We ran r²SCAN on cubic Cd1 Cr4 Mg1 Se8 [F4̄3m] and found that its average electron effective mass is 0.59 m_e.

We ran r2SCAN+rVV10 on monoclinic Ac1 K2 S4 U1 [P2/m] and found that its average electron effective mass is 0.49 m_e.

When La2ScVO6 [P21/c] is calculated with r2SCAN+U, the average electron effective mass is 2.10 m_e.

We ran r²SCAN on SrSiF6 [Fm-3m] and found that its average electron effective mass is 0.64 m_e.

We ran r²SCAN on trigonal Al1 Ge1 O6 Pa1 [P3̄1c] and found that its average electron effective mass is 20.00 m_e.

When C18H14Br4N2O6 [P-1] is calculated with r2SCAN+rVV10, the average electron effective mass is 47.00 m_e.

We ran r²SCAN on trigonal Cd2 Na14 O9 [P3̄] and found that its average electron effective mass is 0.36 m_e.

We ran r²SCAN on hexagonal Y2O2S [P-3m1] and found that its average electron effective mass is 0.70 m_e.

We ran r2SCAN+rVV10 on TlHg2InCl4 [P1] and found that its average electron effective mass is 0.97 m_e.

We ran r²SCAN on Zn3(AsO4)2 [P21/c] and found that its average electron effective mass is 0.34 m_e.

We ran r2SCAN+rVV10 on triclinic C₅H₆O₄ [P1̄] and found that its average electron effective mass is 3.80 m_e.

When monoclinic Ag5 F12 Zn2 [C2/m] is calculated with r²SCAN, the average electron effective mass is 3.20 m_e.

When trigonal Ag1 Al1 F6 Sr1 [P3̄1c] is calculated with r²SCAN, the average electron effective mass is 0.61 m_e.

When Na6PdF8 [Fm-3m] is calculated with r²SCAN, the average electron effective mass is 9.50 m_e.

We ran r²SCAN on trigonal Bi1 F6 Mg1 [P3̄1c] and found that its average electron effective mass is 2.00 m_e.

We ran r²SCAN on rhombohedral F6 K1 Re1 [R3̄m] and found that its average electron effective mass is 7.60 m_e.

We ran r2SCAN+rVV10 on tetragonal Cu6 Nb1 Te8 V1 [P4̄2m] and found that its average electron effective mass is 2.00 m_e.

When monoclinic Ge1 O5 Tl1 U1 [C2/c] is calculated with r2SCAN+U, the average electron effective mass is 3.40 m_e.

When monoclinic In1 K2 Li1 Mo3 O12 [P2₁] is calculated with r²SCAN, the average electron effective mass is 2.30 m_e.

We ran r2SCAN+rVV10 on Cs6H2ClF3 [C2/m] and found that its average electron effective mass is 0.81 m_e.

We ran r2SCAN+rVV10 on K3La3ZrS8 [R-3m] and found that its average electron effective mass is 0.84 m_e.

When monoclinic Al1 Cl5 Cu1 [C2/c] is calculated with r2SCAN+rVV10, the average electron effective mass is 2.70 m_e.

We ran r²SCAN on pyrochlore neodymium tin oxide and found that its average electron effective mass is 0.35 m_e.

When C8H12F6N4O6S2Zn [P-1] is calculated with r2SCAN+rVV10, the average electron effective mass is 16.00 m_e.

When cubic Ag1 F6 Gd1 Rb2 [Fm3̄m] is calculated with r²SCAN, the average electron effective mass is 0.53 m_e.

When KCd2MoF8 [P2/m] is calculated with r2SCAN+U, the average electron effective mass is 0.60 m_e.

When RbCmS2 [P63/mmc] is calculated with r2SCAN+rVV10, the average electron effective mass is 0.67 m_e.

When tetragonal strontium iron niobate (Sr₂FeNbO₆) [P4/mmm] is calculated with r2SCAN+U, the average electron effective mass is 1.60 m_e.

When monoclinic Al1 K1 O6 Ti2 [C2/c] is calculated with r²SCAN, the average electron effective mass is 5.80 m_e.

We ran r²SCAN on monoclinic K3 Nd1 O6 Sm2 [C2/m] and found that its average electron effective mass is 0.70 m_e.

When trigonal Au3 C6 Co1 K1 N6 [P312] is calculated with r²SCAN, the average electron effective mass is 3.50 m_e.

When monoclinic Cr2 Na3 S6 Sb1 [C2/m] is calculated with r²SCAN, the average electron effective mass is 1.60 m_e.